DFT results

Compound	Symmetry	Theory	Remark	top zone-centre optical mode [cm⁻¹]
orthorhombic Nb2PtZr3	Cmmm, No. 65	SevenNet-l3i5 (machine-learned potential)	without LO-TO splitting	173
tetragonal AlGeMo	I4mm, No. 107	PET-OMat-S (machine-learned potential)	without LO-TO splitting	306
tetragonal NO2PbSb	P4/mmm, No. 123	CHGNet 0.3.0 (machine-learned potential)	without LO-TO splitting	555
tetragonal Al2B2Ni	P4/mbm, No. 127	DFT-HSE06	without LO-TO splitting	817